{"formula": "H/Si(100)-(2×1) with H-Si-Si-H dimers", "case": "etch step (*Si)2(*SiH)SiF + HF(g) + H2O(g) → (*Si)(*SiH)SiF2 + *SiH + H2O(g) (HF breaking the Si-Si back bond, with H2O as the proton's relay; biaxially strained by -2%), 1.14 nm² supercell", "xc": "HSE06-D3(BJ)//r2SCAN+rVV10 with a ωB97M-V cluster correction", "remark": "not checked against measurements", "co-adsorption energy of both molecules before reaction (negative if bound) [eV]": -0.79, "reaction energy (from the separated reactants to the separated products) [eV]": -0.77, "reaction energy (from the separated reactants to the adsorbed products, before desorption) [eV]": -1.06, "desorption energy of the gaseous product [eV]": 0.30}
{"formula": "decomposition of surface-bound RuF₄ to surface-bound RuF₃ and fluorine adatom on Ru(0001)", "xc": "rev-vdW-DF2", "Ru-F distance in the transition state (breaking bond) [Å]": 2.14, "magnitude of the transition state's imaginary frequency (rigid slab) [cm-1]": 75, "net Bader charge on the adsorbate in the transition state [e]": -1.16, "zero-point correction to the forward barrier [eV]": 0.00}
{"formula": "4H-SiC", "case": "Fᵢ center, ground-state configuration in each charge state", "xc": "DD-r2SCAN", "remark": "not checked against measurements", "transition level above valence band (+1/-1) [eV]": 1.03, "pressure coefficient of the transition level's height above the valence band (+1/-1) [meV/GPa]": -3, "pressure coefficient of the transition level's depth below the conduction band (+1/-1) [meV/GPa]": 6}
{"formula": "HMe-amd adsorbed on Co(0001)", "case": "HMe-amd: N,N'-dimethylacetamidine", "xc": "detailed balance with unit sticking on rev-vdW-DF2", "remark": "this method missed its lab check on binding energies", "log10 of the desorption rate constant in s⁻¹ (200 °C)": 3.8, "log10 of the desorption rate constant in s⁻¹ (300 °C)": 6.5, "log10 of the desorption rate constant in s⁻¹ (400 °C)": 8.4}
{"formula": "a-HfO₂ (6.7 OH/nm²) bearing O-MoO₂Cl* from O-H* + MoO₂Cl₂ → O-MoO₂Cl* + HCl", "case": "H2 adsorbed, 1.19 nm² slab cell, gas phase at 10 Pa", "xc": "transition-state theory on rev-vdW-DF2//r2SCAN+rVV10", "remark": "not checked against measurements; one patch of a glass that a learned potential made", "log10 of the equilibrium fractional coverage by the intact molecule, ignoring reactions (250 °C)": -7.5}
{"formula": "bare Pt(111)", "case": "one impact of a neutral 6.8 eV Xe atom, incident at 45° from the normal, on a line that passes 0.92 Å from Pt at the top and 1.05 Å from Pt at the top, slab at 0 K", "xc": "r2SCAN molecular dynamics", "remark": "one trajectory, not a mean", "greatest depth of the Xe (below the host's highest atom, negative above it) [Å]": -1.95, "closest approach of the projectile to any Pt atom [Å]": 2.12, "greatest recoil energy of any of the slab's Pt atoms [eV]": 2.25}
{"formula": "hydroxylated (1̄11) face of monoclinic-phase ZrO₂ bearing 4.5 bridging OH groups per square nanometer", "case": "N atom (in C7H12NOZr; bonded to 2 C and Zr, and to Zr of the surface) of the adsorbed product of the step O-Zr(C5H5)(NMe2)2* + H2O → O-Zr(C5H5)(NMe2)(OH)* + HNMe2 (earlier: ZrCp(NMe2)3 binds at O-H and loses NMe2 as HNMe2), 0.75 nm⁻² coverage", "xc": "PBEsol ΔSCF on r2SCAN+rVV10 geometries", "remark": "its lab check passed, but had no case like this; the product may have lower forms", "core-level N 1s binding energy (from the vacuum level of the adsorbate-free surface, calibrated to one measured line) [eV]": 402.84}
{"formula": "additional F atom in a-Ti₃₅Si₂₂N₄₃", "case": "in one cell, at the most stable site, with nearby atoms Ti 2.01, Ti 2.02, Si 2.32 Å away", "xc": "r2SCAN meta-GGA", "remark": "a learned potential made the glass", "vibrational frequency of F in the fixed host (lowest of three modes) [cm⁻¹]": 194, "vibrational frequency of F in the fixed host (middle of three modes) [cm⁻¹]": 378, "vibrational frequency of F in the fixed host (highest of three modes) [cm⁻¹]": 437}
{"formula": "bare TiN(100)", "case": "Si atom (in C3H9Si; bonded to 3 C, and to N of the surface) of the adsorbed product of the step SiMe3Cl → SiMe3* + Cl*, coverage 0.86 per nm²", "xc": "RPBE ΔSCF on r2SCAN+rVV10 geometries", "remark": "not checked against measurements; the product may have lower forms", "core-level Si 2p3/2 binding-energy shift (relative to Si bonded to 3 C and Cl in gaseous SiMe3Cl, after adding the adsorbate-free surface's work function) [eV]": -2.68}
{"formula": "Hf(NMe2)4 adsorbed on Ge(100)-(2×1), with one H on each dimer atom", "case": "coverage 0.78 per nm², intact", "xc": "r2SCAN+rVV10", "net Bader charge on the adsorbate [e]": 0.00, "vacuum level shift on adsorption [eV]": -0.24}
{"formula": "the reaction cyclo[CH(SiCl3)CHCHCHCH]* → (Cp)* + SiCl3* on Si-terminated PtSi(011) (axes b < a < c)", "xc": "harmonic transition-state theory on RPBE//rev-vdW-DF2", "remark": "only an estimate, as no saddle converged", "log10 of the forward rate constant in s⁻¹ (200 °C)": -11.9, "log10 of the forward rate constant in s⁻¹ (300 °C)": -7.6, "log10 of the forward rate constant in s⁻¹ (400 °C)": -4.5, "log10 of the backward rate constant in s⁻¹ (300 °C, per site at unit coverages)": -7.9, "log10 of the reaction probability per collision from the gas (300 °C)": -19.1}
{"formula": "the aqueous cleavage of the Si-O bond of SiF3-OSi(NH2)3 (a cluster model of silicon oxynitride) by acid hydrolysis with H3O⁺", "case": "3 further explicit waters, etchant at 1 mol/L, associative path", "xc": "ωB97M-V/C-PCM//B3LYP-D4", "remark": "this method missed its lab check", "Gibbs energy of the reactant complex relative to the separated reactants (25 °C) [kJ/mol]": -8.5, "Gibbs energy of the first intermediate relative to the separated reactants (adduct, 25 °C) [kJ/mol]": -12.4, "Gibbs energy of the second intermediate relative to the separated reactants (adduct, 25 °C) [kJ/mol]": -21.2, "Gibbs energy of the third transition state relative to the separated reactants (H transfer, 25 °C) [kJ/mol]": 6.0, "Gibbs energy of the third intermediate relative to the separated reactants (adduct, 25 °C) [kJ/mol]": 3.2, "Gibbs energy of the fourth transition state relative to the separated reactants (Si-O breaks, 25 °C) [kJ/mol]": 3.6}
{"formula": "complex formed between HfCl₄ and Si(OSiH₃)₃ in the gas phase before they react to yield HfCl₃ and SiCl(OSiH₃)₃", "case": "doublet; second reactant: a molecular model of an E′ centre, which is a threefold Si with an unpaired electron; surface modeled: silica", "xc": "r2SCAN-D4//ωB97X-D3(BJ)", "remark": "not checked against measurements; strong spin-orbit coupling is left out", "enthalpy at 298 K relative to the separated reactants [kJ/mol]": -46.7}
{"formula": "rock-salt AlN co-doped with 6.25 at.% Zn and 2.08 at.% W (cation basis)", "case": "fully relaxed Al₄₄Zn₃WN₄₈ supercell, one special quasi-random structure", "xc": "HSE06 on r2SCAN+rVV10 geometries", "remark": "not checked against measurements", "highest filled level relative to the wurtzite phase's (aligned at the anions) [eV]": 0.46, "lowest empty level relative to the wurtzite phase's (aligned at the anions) [eV]": 0.00}
{"formula": "Mn_Mo in free-standing monolayer 2H-MoSe₂", "xc": "r2SCAN+rVV10", "most stable charge with Fermi level in mid gap [e]": 0.00}
{"formula": "isolated system of one neutral manganese atom and one neutral rhodium atom", "case": "lowest-energy spin-unrestricted solution found", "xc": "scalar-relativistic r2SCAN", "net number of unpaired spins (1.2 Å apart)": 2, "net number of unpaired spins (1.3 Å apart)": 2, "net number of unpaired spins (1.4 Å apart)": 2, "net number of unpaired spins (1.5 Å apart)": 4, "net number of unpaired spins (1.6 Å apart)": 4}
{"formula": "Si dangling bond with two Si and one O back bonds near the interface of Si(001) with a HfO₂/SiO₂ stack", "case": "0.5 Å into the Si from interface 4, the lower (001) face of Si against SiO2, total charge +1, reaction: Si-H + H on an anion → bare Si + H2", "xc": "HISS", "remark": "one path at one site in one model; the same calculation in HSE06 missed its lab check", "energy of the transition state relative to the neutral dangling bond alone, H2 in the gas and a hole at the valence edge of Si [eV]": 0.17, "energy of the final state relative to the neutral dangling bond alone, H2 in the gas and a hole at the valence edge of Si [eV]": -0.52}
{"formula": "zinc-blende Si₀.₅Ge₀.₅", "case": "V_Ge center, an ordered alloy, charge -2, spin 1, about D2d symmetry, nucleus: Si with 3 Ge at 2.43 to 2.50 Å, with the most spin, mean of 4 alike", "xc": "r2SCAN on HSE06 geometries", "remark": "a lower, rearranged state exists; the state is in doubt", "net spin on the atom (in its Voronoi cell) [electrons]": 0.224}
{"formula": "ordered Hf₀.₅Zr₀.₅O₂", "sg": "Pc", "case": "Hᵢ center, polar orthorhombic phase, alternating Hf/Zr (001) layers, charge state -1", "xc": "r2SCAN meta-GGA", "remark": "such values missed their lab check, which had only other elements", "initial-state Zr 3d binding-energy shift from the perfect crystal (one atom 1.9 Å from the defect's centre) [eV]": -0.36, "initial-state Zr 3d binding-energy shift from the perfect crystal (one atom 3.1 Å from the defect's centre) [eV]": -0.10, "initial-state Zr 3d binding-energy shift from the perfect crystal (one atom 4.1 Å from the defect's centre) [eV]": -0.36}
{"formula": "Zn in place of one Cu atom 3.5 Å below the Al-terminated θ-CuAl2(001) surface", "xc": "BEEF-vdW on rescaled rev-vdW-DF2 geometries", "remark": "the same calculation in rev-vdW-DF2 missed its lab check on pure metals", "substitution energy (Zn taken from solid Zn, Cu returned to solid Cu) [eV]": 0.65}
{"formula": "gaseous WBr3", "case": "name: tungsten tribromide", "xc": "ωB97M-V//ωB97X-D3(BJ)", "remark": "not checked against measurements; a ground state's spin is unsure", "adiabatic ionization energy [eV]": 8.10}
{"formula": "SiCH₃* → CH₃* + Si* step on the Ni-terminated δ-Ni₂Si(100) slab (axes b < a < c)", "xc": "harmonic transition-state theory on RPBE//rev-vdW-DF2", "remark": "the surface itself rearranges", "log10 of the forward rate constant in s⁻¹ (200 °C)": 3.1, "log10 of the forward rate constant in s⁻¹ (300 °C)": 4.8, "log10 of the forward rate constant in s⁻¹ (400 °C)": 6.1, "log10 of the backward rate constant in s⁻¹ (300 °C, per site at unit coverages)": 9.6}
{"formula": "bulk solid phase of CoCl₂", "sg": "R-3m", "case": "etch reaction CoCl2(s) + 2 HBr(g) → CoBr2(g) + 2 HCl(g)", "xc": "RPBE//r2SCAN+rVV10", "remark": "only r2SCAN+rVV10 has a lab check's verdict", "overall reaction energy per atom removed [eV]": 0.48}
{"formula": "pristine Cu(111)", "case": "reaction Hf(NEtMe)4 → C12H31HfN4* + H* (by C-H scission; Hf(NEtMe)4 = tetrakis(ethylmethylamido)hafnium) at a full inhibitor layer of butanethiol (bound by BuSH → C4H9S* + ½ H2; 6.1 per nm²), less one molecule per cell,, 1.48 nm² surface unit cell", "xc": "rev-vdW-DF2//r2SCAN+rVV10", "remark": "not checked against measurements; a surface atom is drawn up, over an unknown barrier", "reaction energy (from the separated reactants to the adsorbed products) [eV]": 1.54}
{"formula": "Al surface vacancy on Al-terminated D0_22-Al₃Nb(110)", "case": "non-reconstructed surface, lowest-γ termination", "xc": "r2SCAN meta-GGA", "remark": "not checked against measurements", "Vineyard attempt frequency (along [-110]) [THz]": 7.5, "magnitude of the saddle's imaginary frequency (along [-110]) [THz]": 3.9}
{"formula": "ZrO₂ with the monoclinic P21/c structure, Ca acceptors on 6.25% of the cation sublattice, O-site vacancies (3.12%) providing charge compensation", "case": "polar-phase (111) in-plane lattice, ε∥ = +2%, this phase in its lowest-energy epitaxial orientation, single quasirandom Zr₃₀Ca₂O₆₂ supercell", "xc": "HSE06 on r2SCAN+rVV10 geometries", "remark": "not checked against measurements", "calculated band gap (counting any defect levels) [eV]": 4.93}
{"formula": "amorphous Ta₃₉Al₁₄N₄₇", "case": "without spin polarization", "xc": "PBEsol on rescaled r2SCAN cells", "remark": "not checked against measurements; a learned potential made the glass", "density [g/cm³]": 11.17}
{"formula": "neutral hydrolysis of the Si–O bond in Si(OH)₃-OPO(OH)₂ (a cluster model of phosphosilicate glass) in aqueous solution", "case": "model with 3 extra explicit waters, reacting associatively in pure water", "xc": "DLPNO-CCSD(T)/CBS//B3LYP-D4 plus ωB97M-V/SMD solvation", "remark": "this method missed its lab check", "Gibbs energy of the reactant complex relative to the separated reactants (25 °C) [kJ/mol]": -14.3, "Gibbs energy of the first intermediate relative to the separated reactants (adduct, 25 °C) [kJ/mol]": 21.6, "Gibbs energy of the second transition state relative to the separated reactants (H transfer, 25 °C) [kJ/mol]": 34.4, "Gibbs energy of the second intermediate relative to the separated reactants (adduct, 25 °C) [kJ/mol]": 26.5, "Gibbs energy of the third transition state relative to the separated reactants (Si-O breaks, 25 °C) [kJ/mol]": 26.6, "Gibbs energy of the product complex relative to the separated reactants (25 °C) [kJ/mol]": -11.1}
{"formula": "zircon (ZrSiO₄)", "case": "Y_Zr center, ground-state configuration in each charge state", "xc": "HSE06 hybrid DFT", "remark": "the supercell may bias an open shell's anisotropy; not checked against measurements", "transition level above the valence band top at a hydrostatic volume change of -1.5% (0/-1) [eV]": 0.262, "transition level above the valence band top at a hydrostatic volume change of +1.5% (0/-1) [eV]": 0.296, "transition level above the valence band top at -2% biaxial strain in the (001) plane (0/-1) [eV]": 0.312, "transition level above the valence band top at +2% biaxial strain in the (001) plane (0/-1) [eV]": 0.240, "transition level above the valence band top at -1% strain under uniaxial stress along [100] in the most favourable orientation (0/-1) [eV]": 0.293, "transition level above the valence band top at +1% strain under uniaxial stress along [100] in the most favourable orientation (0/-1) [eV]": 0.277}
{"formula": "fluorinated wurtzite ZnO(10-10), with 11.9 F per nm²", "case": "reaction Zn* + F* + HCOOH(g) → Zn(HCOO)* + HF(g) at a top Zn atom (originally bonded to 4 F and 1 O), 1.34 nm² cell", "xc": "r2SCAN+rVV10", "remark": "not checked against measurements; the surface is metastable, as it has a lower form", "reaction energy of the ligand's uptake [eV]": -0.27}
{"formula": "reduced-density amorphous InGaZnO₄ (ρ = 5.24 g cm⁻³)", "case": "O atom (bonded to 1 In, 1 Ga and 1 Zn; 3.57 Å from the defect) at interstitial H (charge -1; as a hydroxyl; nearest metals Zn at 2.3 Å, Zn at 2.6 Å, In at 2.9 Å, In at 3.0 Å and In at 3.3 Å)", "xc": "r2SCAN meta-GGA", "remark": "not checked against measurements; a learned potential made the glass; metals trap two of the electrons, and in HSE06 such forms are almost never as stable as charge +1; without the cell's charged background, about 0.2 eV higher per unit of positive charge; with the core hole its sign may differ", "initial-state O 1s binding-energy shift (relative to its element's mean in the defect-free film) [eV]": 0.43, "initial-state O 1s binding-energy shift (relative to the same atom without the defect) [eV]": -0.21}
{"formula": "the reaction SiF* → F* + Si* on Mo/Si-terminated tetragonal MoSi2(110)", "xc": "r2SCAN+rVV10//rev-vdW-DF2", "remark": "not checked against measurements", "reaction energy (each species adsorbed separately) [eV]": 0.19}